When SiH3CH3* → SiH2CH3* + H* on the Si-terminated CoSi2(111) surface with 6.3 CH2CHCH2/nm² preadsorbed (in-plane cell area 1.12 nm²) is calculated with rev-vdW-DF2 (remark: this method missed its lab check on clean surfaces' barriers; the surface itself rearranges; the search may have missed a lower arrangement of the layer; no saddle was found on the path; it binds differently on the clean surface), the coverage-induced shift of the proposed path's energy maximum (vs. clean surface, gas-phase reference) is 1.70 eV.